At the DFT-r2SCAN level, Ge on Ga's site next to Mg on Ga's site in wurtzite GaN (P63mc) (charge 0, C1 symmetry) shows a mean Mg–N distance (defect Mg to 4 N neighbours) of 2.036 Å and a net μ_spin of 0 μ_B.